First-principles data

Calculations on the initial intermediate of water attack, assisted by H3PO4, on the Si-N bond in SiF3-NHSi(CH3)3, a cluster model for SiCN, in aqueous solution (3 further explicit waters, etchant at 1 mol/L, associative path; at this point: adduct) with ωB97M-V/SMD//B3LYP-D4 yield a WBI(Si–N_leaving) of 0.79, an IAO charge on the central Si atom of 1.96 e, an IAO charge q(N) of the leaving atom of -1.17 e and a Wiberg bond index (WBI) for the new Si-O bond of 0.44. Calculations on the band of the scissor of NH2 bonded to Hf and Si (mixed with the scissor of NH2 bonded to Si; one mode per cell) at the reacting site after the step N-H* + Hf(NMe2)4 → N-Hf(NMe2)3* + HNMe2 on β-Si3N4(10-10) with NH2 and NH coverages of 4.5 and 4.5 nm⁻² (A_cell = 1.3 nm²) with rev-vdW-DF2 (remark: such values missed their lab check in r2SCAN+rVV10; the product may have lower forms) yield a ν̃_harm of 1531 cm⁻¹. Calculations on Mo on the Zn site in zinc oxide (ZnO) (μ_tot(q = +4) = 0 μB, μ_tot(q = +3) = 1 μB) with DD-r2SCAN (remark: an unsure charge correction; such values missed their lab check) yield a structural relaxation energy of the q = +4 state from the atomic positions of the q = +3 state of 1.08 eV, a S_HR in charge state +4, from the geometry of charge state +3 of 37, an effective harmonic phonon energy of the q = +4 potential energy curve in the +4/+3 configuration coordinate diagram of 26 meV, a structural relaxation energy of the q = +3 state from the atomic positions of the q = +4 state of 1.21 eV, a S_HR in charge state +3, from the geometry of charge state +4 of 41 and an effective harmonic phonon energy of the q = +3 potential energy curve in the +4/+3 configuration coordinate diagram of 26 meV. Calculations on AlCl3 adsorbed on Al-terminated RuAl(100) precovered with 2.5 (EtCp) per nm² (lateral cell area: 1.61 nm²) with rev-vdW-DF2 (remark: this method missed its lab check on clean surfaces; the search may have missed a lower arrangement of the layer; the clean surface's cell may differ in width) yield a ΔE_ads relative to the clean surface (positive = weaker adsorption) of 0.80 eV. Calculations on an O vacancy near the interface of Al-doped HfO2/SiO2 on Si(001) (0.8 Å into the amorphous SiO2 from interface 2, the first interface of SiO2 with HfO2, total charge 0, reaction: Si-Si + a free H atom → Si• + H-Si, or a bridge of H) with HSE06 + transition-state theory with a kT/h prefactor (remark: one path at one site in one model; may include a change elsewhere in the stack; not checked against measurements) yield a log10 k_r (s⁻¹, ZPE-corrected, T = 125 °C) of 3.3 and a log10 k_r (s⁻¹, ZPE-corrected, T = 400 °C) of 7.4. With r2SCAN+rVV10//rev-vdW-DF2, we obtain for the reaction Ir(acac)3* → Ir(CH3C(O)CC(CH3)O)(acac)2* + H* on Ir(111) precovered with 15.5 Zn per nm² (1.61 nm² cell, acac: acetylacetonate) (remark: the same calculation in rev-vdW-DF2 missed its lab check on clean surfaces' barriers; the barrier may be too high, as the path starts above the reactants' lowest state) an activation energy from the adsorbed reactant of 2.28 eV and an E_a,app (from the gas-phase reactant) of 1.64 eV. Calculations on an In atom (bonded to 5 O; 2.20 Å from the defect) at an O vacancy (charge +2; the missing O was bonded to 1 In and 2 Zn; nearest metals Zn at 2.2 Å, In at 2.2 Å, Zn at 2.2 Å, Zn at 2.5 Å and Zn at 2.8 Å) in indium zinc oxide (amorphous, 1 In per 3 Zn) with LAK on r2SCAN geometries (remark: such values missed their lab check, which had only other elements; a learned potential made the glass) yield a quadrupole coupling constant C_Q of ¹¹⁵In of -217 MHz. With DD-r2SCAN, we obtain for a substitutional Pt dopant next to interstitial H in silicon (Si) (minimum-energy configuration at every charge state) a relaxation volume in charge state 0 of 1.3 Å³, a lowest (most negative or least positive) strain derivative of the formation energy among defect orientations, (001) biaxial tension, q = 0 of -22 meV/%, a maximum dE_f/dε over defect orientations for biaxial tensile strain in the (001) plane, charge state 0 of -4 meV/%, a strain derivative of the defect formation energy for uniaxial stress along [110] (tensile strain positive), charge state 0, minimum over defect orientations of -40 meV/% and a dE_f/dε for uniaxial stress ∥ [110] (ε > 0 in tension, q = 0, max. over orientations) of 36 meV/%. With RPBE ΔSCF on r2SCAN+rVV10 geometries, we obtain for an N atom (in C12H31MoN4, which has no bond to the surface; bonded to H, 2 C and Mo) of reacted Mo(NtBu)2(NMe2)2 (turned into C12H31MoN4 (with H from the slab, with no bond to the surface)) on Ru(0001), with a full layer of H in fcc hollows (coverage 0.63 per nm²) (remark: not checked against measurements; other products may be lower; a charge-transfer final state, so the main line may lie higher) a core-level N 1s binding-energy shift (relative to N bonded to 2 C and Mo in gaseous Mo(NtBu)2(NMe2)2, after adding the adsorbate-free surface's work function) of 2.59 eV. Calculations on interstitial C next to a Re vacancy in Al6Re (space group Cmcm) with r²SCAN (remark: a host atom left its site as it relaxed; may depend on the cell's size) yield a point-defect relaxation volume from a 224-site supercell calculation of -1.4 Å³, a separation between the defect atom and its nearest Al neighbour of 2.00 Å and an offset of the C atom from the centre of the vacant lattice site of 1.89 Å. With PBEsol on HSE06 geometries, we obtain for Pt on the Hf site in ordered Hf0.5Zr0.5O2 (space group Pc) (polar orthorhombic phase, Hf and Zr in alternate (001) planes, charge +1, spin 1/2, about C1 symmetry, nucleus: Pt with 6 O at 1.92 to 2.06 Å, part of the defect, 1.92 Å from the atom with the most spin) (remark: transition-metal guests' couplings missed their lab check; the orbital term is left out, and may be large) a b(¹⁹⁵Pt) (A_∥ = a_iso + 2b) of -157 MHz. With r²SCAN, we obtain for antisite Si on the C sublattice next to interstitial H in 4H-silicon carbide (hexagonal C site, spin moment 1 μB in charge state 0 and 0 μB in charge state -1, metastable in charge state -1) (remark: one charge is never the lowest (negative U); such barriers missed their lab check, and real ones can be far lower) a height of the crossing point above the initial-state minimum in the configuration coordinate diagram, electron capture at q = 0 of 0.11 eV, an E_b (Marcus), electron capture, q = 0 of 0.06 eV, a classical activation energy for hole capture at charge -1, from the CC diagram of 0.46 eV and a ΔE_b for h⁺ capture (Marcus), initial charge state -1 of 0.15 eV. Calculations on the AlH2–F bond-breaking step AlH2F* → AlH2* + F* on Al-terminated D023-ZrAl3(110) with harmonic transition-state theory on rev-vdW-DF2 (remark: this method missed its lab check on barriers) yield a log10 of the forward rate coefficient in s⁻¹ at 200 °C of 7.7, a log10 of the forward rate coefficient in s⁻¹ at 300 °C of 8.6, a log10 of the forward rate coefficient in s⁻¹ at 400 °C of 9.3, a log10 k_b (s⁻¹ per site, unit coverages) at 300 °C of 10.2 and a log10 of the probability of reaction per surface impingement from the gas at 300 °C of 0.0. Calculations on interstitial H next to a native O interstitial in β-gallium oxide (space group C2/m) (μ_tot(q = +2) = 1 μB, μ_tot(q = +1) = 0 μB) with HSE (remark: the pair isn't bound at some charges; the host also self-traps holes; such energies were too low in their lab check) yield a vertical photoionization energy for hole emission from charge state +2 of 2.66 eV. With r²SCAN, we obtain for an O atom (bonded to 4 Zn; 3.57 Å from the defect) at an O vacancy (charge 0; the missing O was bonded to 1 Ga and 3 Zn; nearest metals Zn at 1.5 Å, Ga at 1.6 Å, Zn at 2.0 Å, Zn at 2.7 Å and Zn at 3.5 Å) in amorphous InGaZnO_x (In/Ga/Zn molar ratio 1/3/6) (remark: not checked against measurements; a learned potential made the glass; with the core hole its sign may differ) an O 1s binding energy shift in the initial-state approximation, relative to the O mean in the pristine film of 0.39 eV and an O 1s binding energy shift in the initial-state approximation, relative to the same atom without the defect of -0.07 eV. With LAK with a full core hole on r2SCAN geometries, we obtain for an O atom (neighbours In at 2.10 Å (which has 5 O), In at 2.11 Å (3 O), In at 2.29 Å (6 O); 2.41 Å from the defect) at an O vacancy (charge 0; the missing O was bonded to 4 In; nearest metals In at 1.7 Å, In at 2.4 Å, In at 2.5 Å, In at 2.8 Å and Zn at 3.7 Å) in indium zinc oxide (amorphous, 2 In per 1 Zn) (remark: such values missed their lab check; a learned potential made the glass; includes a lasting rearrangement of the glass) a defect-induced shift of the same atom's O K-edge onset of -1.22 eV and an O K-edge XANES centroid shift (same atom, with defect minus without) of -0.06 eV. Calculations on an Mg cluster (n = 6) deposited on α-cristobalite SiO2(101) with 4.9 Q³ (single) silanols per nm² (without surface reaction) with r2SCAN+rVV10 (remark: this method missed its lab check; may include a change of the surface itself; the flat form isn't level) yield an energy difference between heaped or upright and flat-lying structures (former minus latter) of -0.86 eV. With PBEsol on HSE06 geometries, we obtain for Sc on Hf's site in HfSiO4 (space group I41/amd) (charge 0, spin 1/2, about C1 symmetry, nucleus: Hf with 8 O at 2.07 to 2.30 Å, 2.16 Å from the atom with the most spin) (remark: a lower, rearranged state exists; the isotropic part lacks core polarization) an isotropic hyperfine coupling constant of ¹⁷⁷Hf of -10.3 MHz and a ¹⁷⁷Hf dipolar HFC A_dip (A∥ = A_iso + 2A_dip) of -0.37 MHz. With r2SCAN+rVV10, we obtain for the reaction Se-Se + H2S → Se-SH + H-Se of one molecule with one Se-Se bond in GeSe2 (amorphous) (one bond chosen as typical (2.35 Å), attacked Se coordinated by 1 Se and 1 Ge, leaving Se by 1 Se and 1 Ge, angle to the bond 94°) (remark: this method missed its lab check on reaction energies; a learned potential made the glass) a Δ_rG at 25 °C and gas partial pressures of 1 bar each of 0.56 eV, a Δ_rG at 400 °C and gas partial pressures of 1 bar each of 1.12 eV and a Δ_rG at 900 °C and gas partial pressures of 1 bar each of 1.81 eV. Calculations on Mg/W co-doped zinc-blende AlN (25% Mg and 8.33% W, as fractions of cation sites) (zero pressure, one Al32Mg12W4N48 SQS) with HSE06 on r2SCAN+rVV10 geometries (remark: not checked against measurements) yield a ΔE relative to wurtzite of 4.1 meV per formula unit. Calculations on one S atom captured by the W monovacancy in tungsten carbide (WC) (space group P-6m2) (relative to the defect-free crystal, S adjacent to 2 C, H2S as S source and H2 as by-product, pure W as reservoir for the removed W) with RPBE on rescaled r2SCAN geometries (remark: not checked against measurements) yield a heat of solution without zero-point correction of 6.95 eV and a dissolution energy with r2SCAN zero-point correction of 6.88 eV. With LAK on r2SCAN geometries, we obtain for an O atom (bonded to 4 In; 3.41 Å from the defect) (the higher in coupling of 2 such) at an O vacancy (charge +2; the missing O was bonded to 2 In and 1 Zn; nearest metals Zn at 2.2 Å, In at 2.3 Å, In at 2.9 Å, Ga at 3.0 Å and In at 3.6 Å) in amorphous InGaZnO_x (In/Ga/Zn molar ratio 10/1/1) (remark: such values missed their lab check; a learned potential made the glass) a ¹⁷O quadrupolar coupling constant C_Q of 2.72 MHz. With RPBE//r2SCAN+rVV10, we obtain for a neutral Pb atom on Si's site in H-covered Si(001)-2×1, strained by +3.0% in its plane (2.51 nm² cell) (remark: r2SCAN+rVV10 missed its lab check) an energy of the atom in the sixth layer relative to the ninth layer of -0.01 eV. Calculations on a Cl atom (in Cl4Hf; bonded to Hf, and to Zn of the surface) of reacted HfCl4 (turned into Cl4H2HfS (with H2S from the slab, on S and Zn)) on zinc-blende ZnS(110), with one H2S for each top Zn, a third of them split into SH and H (coverage 0.82 per nm²) with PBEsol ΔSCF on r2SCAN+rVV10 geometries (remark: its lab check passed, but had no case like this; the surface is metastable, as it has a lower form; other products may be lower) yield a Cl 2p3/2 binding energy (referenced to the vacuum level of the adsorbate-free surface, calibrated to one measured line) of 203.58 eV.